LDA gives RuRh2In3 (P4/mmm) (remark: doubtful: the average over energy may be far from the value at the Fermi level itself, and can even change the other way) a DOS within ~0.4 eV of EF of 0.471 states/eV per atom.

HSE06+D3 predicts that C6H18Cl4P2Si (#14) has a computed band gap of 5.61 eV.

HLE17 predicts that strontium gold tin selenide (SrAu2SnSe4) (#23) has a hole conductivity effective mass (directional harmonic mean) of 0.767 m0.

r2SCAN predicts that vanadium molybdenum antimonide (V3Mo3Sb2) (#155) has a DOS within ~0.2 eV of EF of 0.624 states/eV per atom.

PBEsol gives hafnium zirconium palladium arsenide (HfZr2Pd4As4) (#6) (+1.5% uniaxial strain along [001]) a volume of 17.8 Å³/atom.

r2SCAN gives nickel titanium silicide (Ni4TiSi3) (#35) a DOS within ~0.2 eV of EF of 0.361 states/eV per atom, a shear modulus (VRH average) of 60.00 GPa, a Hill-averaged Young's modulus of 162.3 GPa, a Voigt-Reuss-Hill Poisson ratio ν_VRH of 0.352, a vL (polycrystal) of 6.356 km/s and a transverse elastic wave velocity in the polycrystal of 3.034 km/s.

RPA@r²SCAN predicts that intermetallic CrCo (#187) has a formation enthalpy of 0.19 eV per atom.

HSEsol+SOC predicts that iridium gallium carbide (Ir3GaC) (#221) has a volume of 13.0 Å³/atom.

rev-vdW-DF2 predicts that ZnCaAsI (#166) has a volume of 27.4 Å³/atom.

r2SCAN predicts that intermetallic VCu8 (#139) has a magnetic moment per atom of 0.31 Bohr magnetons per atom.

PBEsol predicts that ordered Ba0.5Sr0.5Sn2O3 (#38) has a volume of 19.3 Å³/atom.

PBEsol predicts that titanium bismuth antimonide (TiBi2Sb) (#36) has a Debye temperature from elastic wave velocities of 226.6 K.

HLE17 predicts that In2S2Te (R3m) (-2.25% uniaxial strain along [0001], other dimensions held) has a DOS within ~0.2 eV of EF of 0.232 states/eV per atom.

PBEsol predicts that ordered Y2Se0.5Te2.5 (#12) (+2.4% biaxial strain in the (010) plane) has a volume of 33.2 Å³/atom.

r2SCAN gives copper lead fluoride (CuPbF6) (#147) a magnetic moment per atom of 0.15 Bohr magnetons per atom.

PET-OMat-S (machine-learned potential) predicts that Cr3Fe (Cmcm) has a bulk modulus B0 of 182 GPa.